Within LDA, a two-dimensional (2D) nanosheet of Bi2Sb2Se3Te3 (remark: doubtful) is found to have an electron affinity χ of 5.12 eV.